{"compound": "beta-silicon carbide", "system": "substitutional molybdenum impurity at the silicon site, charge-neutral, N↑ − N↓ = 2", "method": "HSE06 (partly with r2SCAN force constants) + T-matrix and Boltzmann transport", "remark": "the same calculation in r2SCAN missed its lab check; leaves out scattering by the defect's spin or reorientation; may not be converged in the phonon mesh; from a small supercell, whose images affect the defect strongly", "defect density threshold for 10% suppression of κ_ph at T = 300 K [cm⁻³]": 1.8e+18, "defect density threshold for 50% suppression of κ_ph at T = 300 K [cm⁻³]": 5.8e+19}